Q: What does DFT (PBEsol) give for monoclinic intermetallic TaW6 (C2/m) (remark: without LO-TO splitting)?
A: The ω_max(Γ) is 217 cm^-1.

Task: estimate the EAM (force field) result for cubic intermetallic AgPb (Pm-3m) (remark: without LO-TO splitting).
Answer: ω_max(Γ) 105 cm^-1

Task: estimate the DFT (PBEsol) result for half-Heusler GeHfPt (remark: without LO-TO splitting).
Answer: ω_max(Γ) 183 cm^-1

Q: What does PET-OMat-S (machine-learned potential) give for EuMnO2 (R-3m) (remark: not the ground state; without LO-TO splitting)?
A: The ω_max(Γ) is 395 cm^-1.

Task: estimate the DFT (PBE) result for MgCdZnO3 (P3m1) (remark: without LO-TO splitting).
Answer: ω_max(Γ) 507 cm^-1

Task: estimate the MACE-MPA-0 (machine-learned potential) result for NiAg2Cu2Al5 (Cm) (remark: without LO-TO splitting).
Answer: ω_max(Γ) 331 cm^-1

Q: What does DFT (PBEsol) give for trigonal copper indium aluminum oxide (Cu2InAlO4) (P-3m1) (remark: without LO-TO splitting)?
A: The ω_max(Γ) is 753 cm^-1.

Q: What does PET-OMat-S (machine-learned potential) give for Hf2Zr3N5 (Immm) (remark: without LO-TO splitting)?
A: The ω_max(Γ) is 502 cm^-1.

Q: What does DFT (PBEsol) give for orthorhombic titanium niobium germanide (TiNbGe2) (Cmmm) (remark: without LO-TO splitting)?
A: The ω_max(Γ) is 288 cm^-1.

Q: What does PET-OMAD-S (machine-learned potential) give for rhombohedral PbSSnTe (R3m) (remark: without LO-TO splitting)?
A: The ω_max(Γ) is 166 cm^-1.

Q: What does EAM (force field) give for CoPt2Ni3 (C2/m) (remark: without LO-TO splitting)?
A: The ω_max(Γ) is 277 cm^-1.

Q: What does PET-MAD-S 1.6 (machine-learned potential) give for orthorhombic tungsten molybdenum nitride (WMoN2) (Pnnm) (remark: without LO-TO splitting)?
A: The ω_max(Γ) is 632 cm^-1.

Task: estimate the SevenNet-l3i5 (machine-learned potential) result for tetragonal intermetallic Co2NiCu (I4/mmm) (remark: without LO-TO splitting).
Answer: ω_max(Γ) 304 cm^-1

Task: estimate the DFT (PBE) result for monoclinic calcium lanthanum copper germanide (CaLaCu4Ge4) (C2/m) (remark: without LO-TO splitting).
Answer: ω_max(Γ) 225 cm^-1

Q: What does DFT (PBE) give for orthorhombic intermetallic Ta2Mo3 (Fmmm) (remark: without LO-TO splitting)?
A: The ω_max(Γ) is 245 cm^-1.

Task: estimate the PET-OMat-S+D3(BJ) (machine-learned potential) result for LaNbN2Cl2 (R3m) (remark: without LO-TO splitting).
Answer: ω_max(Γ) 787 cm^-1

Q: What does MACE-MPA-0 (machine-learned potential) give for monoclinic manganese cobalt germanide (MnCoGe2) (C2/m) (remark: without LO-TO splitting)?
A: The ω_max(Γ) is 251 cm^-1.

Q: What does SevenNet-0 (machine-learned potential) give for Ta4WTiC6 (C2/m) (remark: without LO-TO splitting)?
A: The ω_max(Γ) is 619 cm^-1.

Task: estimate the DFT (PBE) result for trigonal Ge2SeSnTe2 (P3m1) (remark: without LO-TO splitting).
Answer: ω_max(Γ) 172 cm^-1

Task: estimate the DFT (PBE) result for orthorhombic tungsten molybdenum silicide (WMo2Si6) (C222) (remark: without LO-TO splitting).
Answer: ω_max(Γ) 411 cm^-1

Q: What does PET-OMat-S (machine-learned potential) give for rhombohedral Al2NP (R3m) (remark: without LO-TO splitting)?
A: The ω_max(Γ) is 631 cm^-1.

Task: estimate the PET-OMat-S (machine-learned potential) result for rhombohedral As4Ga2In3P (R3m) (remark: without LO-TO splitting).
Answer: ω_max(Γ) 305 cm^-1

Task: estimate the DFT-LDA result for rhombohedral GeI2LaY (R3m) (remark: without LO-TO splitting).
Answer: ω_max(Γ) 205 cm^-1

Q: What does DFT (PBEsol) give for rhombohedral PbSSeSn (R3m) (remark: without LO-TO splitting)?
A: The ω_max(Γ) is 185 cm^-1.

Task: estimate the DFT-LDA result for rhombohedral AgAuSSe (R3m) (remark: without LO-TO splitting).
Answer: ω_max(Γ) 287 cm^-1

Task: estimate the DFT (PBEsol) result for AuCuSn2 (P-3m1) (remark: without LO-TO splitting).
Answer: ω_max(Γ) 211 cm^-1

Q: What does DFT (PBE) give for TaNbP2 (Imm2) (remark: without LO-TO splitting)?
A: The ω_max(Γ) is 391 cm^-1.

Q: What does MACE-MPA-0 (machine-learned potential) give for HoScSb2 (R-3m) (remark: without LO-TO splitting)?
A: The ω_max(Γ) is 214 cm^-1.

Task: estimate the DFT (PBE) result for orthorhombic calcium zirconium silicide (CaZrSi2) (Amm2) (remark: without LO-TO splitting).
Answer: ω_max(Γ) 375 cm^-1

Q: What does MACE-MPA-0 (machine-learned potential) give for rhombohedral N2SiZn (R-3m) (remark: without LO-TO splitting)?
A: The ω_max(Γ) is 665 cm^-1.

Task: estimate the MACE-MPA-0 (machine-learned potential) result for orthorhombic Fe2GeSi (Pmn2_1) (remark: without LO-TO splitting).
Answer: ω_max(Γ) 326 cm^-1

Q: What does EAM (force field) give for orthorhombic intermetallic PdNi (Pmmn) (remark: without LO-TO splitting)?
A: The ω_max(Γ) is 254 cm^-1.